Calculated properties

When the etch step (*N)(*O)2Si(NH2) + HF(g) → (*O)2SiF(NH2) + *NH (HF breaking the Si-N back bond, with a neighbouring group of the surface as the proton's relay) on amorphous Si₂N₂O with NH₂, OH and NH surface densities of 1.7, 3.4 and 3.4 nm⁻², respectively (reacting Si: initial d(Si-O) = 1.63, 1.64 Å, d(Si-N) = 1.71, 1.72 Å, 1.72 Å bond broken, 1.18 nm² supercell) is calculated with rev-vdW-DF2//r²SCAN+rVV10 (remark: not checked against measurements; one patch of a glass that a learned potential made; one site of one small amorphous model; the surface is metastable, as it has a lower form), the adsorption energy of the pre-reaction complex (negative if exothermic) is -0.94 eV and the ΔEr for the best of the sites examined (separated reactants to product) is -0.53 eV.

We ran rev-vdW-DF2 on O absorbed interstitially just under the (111) surface of Pd (most favorable subsurface site in the 2.15–4.3 Å depth range for the most weakly adsorbed atom at a coverage of 15.1 O atoms per nm² (9 per supercell), the rest left on the surface) (remark: this method missed its lab check on pure metals; metastable, as a structure with a displaced host atom lies over 1 eV lower; reference state: metastable, as a structure with a displaced host atom lies over 1 eV lower) and found that its ΔE vs. O(ads) is -0.41 eV.

When the Fe_Ti defect in rutile O₂Ti (μ_tot(q = +2) = 4 μB, μ_tot(q = +1) = 3 μB) is calculated with HISS (remark: one charge is never the lowest (negative U); the spin is unsure; a lower electronic state was found; the carrier changes its orbital on the way; depends on the cell's size; from an extrapolated curve; such barriers missed their lab check, and real ones can be far lower), the classical e⁻ capture barrier (CCD curve crossing, q_initial = +2) is 1.34 eV.

We ran HSE06 on r²SCAN geometries on the recoil ejection of F from the surface of fluorinated monoclinic HfO₂(001) with 7.6 bridging F per nm², then modified by replacing O with 2 F at 5.7 per nm² (T = 0 K, cell area A = 1.06 nm², outward recoil ⊥ surface, F bound to 3 substrate Hf atoms, height −2.37 Å relative to the topmost atom) (remark: not checked against measurements) and found that its energy cost of removing a neutral fluorine atom with all atomic positions fixed is 7.05 eV.

When the Ag_Ti defect in antiferrodistortive O₃SrTi (μ_tot(q = -2) = 1 μB, μ_tot(q = -3) = 0 μB) is calculated with HISS (remark: depends on the cell's size; may include a distortion of the host itself; this method missed its lab check), the triple acceptor level (2-/3-) above Ev is 2.70 eV and the triple acceptor level (2-/3-) below Ec is 1.36 eV.

When the clean (2×2) adatom-reconstructed Si(111) surface, with rest atoms, after uptake of 7.8 Cl atoms/nm² (A = 1.53 nm² per surface cell) is calculated with r²SCAN+rVV10 (remark: a rebuilt layer, which a real surface needn't reach), the avg. Bader partial charge prior to modification, surface Si binding 1 added Cl is 0.01 e, the mean Bader charge of surface Si bonded to 1 added Cl, after modification is 0.70 e, the average initial length of the Si–Si back bonds left unbroken by the modification, for surface Si atoms that bond to 1 added Cl is 2.394 angstrom and the average backbond length to Si after the modification for surface Si bound to 1 of the added Cl (intact backbonds only) is 2.347 angstrom.

When Si₂H₆* → SiH₃SiH₂* + H* on Ir(111) with 2.5 Me-amd per nm² (1.61 nm² cell, Me-amd: N,N'-dimethylacetamidinate) is calculated with harmonic transition-state theory on rev-vdW-DF2 (remark: this method missed its lab check on clean surfaces' barriers; it may split as it lands; the saddle is mainly another motion than the bond's breaking; further bonds break past the saddle), the log10 of the forward rate constant in s⁻¹ at 200 °C is 8.5, the log10 of the forward rate constant in s⁻¹ at 300 °C is 9.0 and the log10 of the forward rate constant in s⁻¹ at 400 °C is 9.3.

We ran RPBE on r²SCAN geometries on the Irᵢ defect in NiSi [No. 62] (remark: not checked against measurements; it pushes an atom of Ni off its site) and found that its heat of solution of Ir from bulk iridium is 0.16 eV.

When interstitial C near the interface of Al2O3 on 4H-SiC(0001) (1.1 Å into the amorphous Al2O3 from interface 1, the Si face, (0001), of 4H-SiC against Al2O3, bonded to 1 Al + 2 O at charge +2, bonded to 3 Al + 1 O at charge -2) is calculated with HSE (remark: one site in one model; its depth differs with its charge; this method missed its lab check), the C-13 Fermi-contact coupling constant of the atom with the highest spin density, charge state -1 is 102.0 MHz.

We ran HSE06 ΔSCF on r²SCAN geometries on an In atom (with a share of the trapped electrons; neighbours O at 2.12, 2.15, 2.19 and 2.23 Å; nearest metal In at 2.91 Å; 5.06 Å from the defect) at an O vacancy holding one H (charge -1; as H on metal; the missing O was bonded to 3 In and 1 Ga; nearest metals In at 1.9 Å, In at 2.0 Å, Ga at 2.1 Å, In at 2.7 Å and Ga at 3.7 Å) in amorphous In-Ga oxide (In:Ga = 3:1) (remark: not checked against measurements; a learned potential made the glass; it may ionize in a larger cell; metals trap two of the electrons, and in HSE06 such forms are almost never as stable as charge +1; without the cell's charged background, about 0.2 eV higher per unit of positive charge) and found that its In 3d binding energy relative to the average for indium in the defect-free film is -0.28 eV.

When an ordered monolayer of the carboxylic acid C3H6O2 (R-COOH → RCOO* + ½ H2, R = ethyl) on clean Rh(111) (5.36 molecules/nm², 1 per cell) is calculated with optB88-vdW on rev-vdW-DF2 geometries (remark: not checked against measurements; noisy by about 0.05 eV), the bare-substrate work function is 5.46 eV.

When polar orthorhombic (Pca21) ZrO2 with La on 6.25% of the cation sites and Cl on 3.12% of the anion sites (stress-free, one quasi-random Zr30La2O62Cl2 cell, single domain, axis 1 the long one and 3 along the polarization as counted from fluorite) is calculated with r²SCAN (remark: not checked against measurements), the elastic stiffness C11 is 306 GPa, the elastic stiffness C22 is 340 GPa, the elastic stiffness C33 is 331 GPa, the elastic stiffness C23 is 110 GPa, the elastic stiffness C13 is 84 GPa and the elastic stiffness C12 is 121 GPa.